Simulation summary

According to DD-r2SCAN, Hf on Al's site next to Zr on Al's site in wurtzite AlN [P63mc] (in its lowest form at each charge) (remark: not checked against measurements) has a min eig(Pij), elastic dipole tensor, q = -1, EF − E_VBM = 0 (positive for expansion) of 7.9 eV, a median eigenvalue of Pij for q = -1 and EF = Ev (positive = lattice expansion) of 35.0 eV and a P1 in the -1 charge state for EF = Ev (elastic dipole principal values ordered P1 ≥ P2 ≥ P3, positive for dilatation of the crystal) of 38.9 eV.